Computed values

Co4OF6 (Ccce)
functional: r²SCAN
maximum site-projected spin moment: 2.730 μ_B

Fe2NaO3 (P-3m1), +0.75% [1-100] uniaxial strain
functional: GGA-PBE
remark: not the ground state
maximum site-projected spin moment: 3.640 μ_B
strain energy Es: 0.309 meV atom⁻¹
uniaxial stress (tension positive): 1.266 GPa